First-principles data

[DFT (PBEsol)] B2 AuMg in Pm-3m: bulk modulus = 94 GPa